WZ AlAs / evGW@r²SCAN / calculated Eg (direct) 2.976 eV [lab value: AlAs (F-43m): smallest direct gap 3.1 eV (0 K, at zone centre)]
β-Al2TiO5 (Cmcm) / HISS / calculated Eg (direct) 5.802 eV
lanthanum thallium selenide LaTlSe2 (R-3m, No. 166) / PBEsol+U / calculated Eg (direct) 1.976 eV
LaYO3 (P-3m1), at 7.5 GPa / HSE06 / calculated Eg (direct) 5.479 eV
GaAlAsBi (Pmc21, No. 26) / TASK / calculated Eg (direct) 0.263 eV
cesium palladium selenide Cs2Pd3Se4 (Fmmm, No. 69) / rev-vdW-DF2 / calculated Eg (direct) 0.975 eV
TiSiC2 (R3m, No. 160), at 3 GPa / HSE06 / calculated Eg (direct) 2.220 eV
zincblende BeS (F-43m, No. 216), [110] axis strained uniaxially by +2% / HSE12s / calculated Eg (direct) 6.714 eV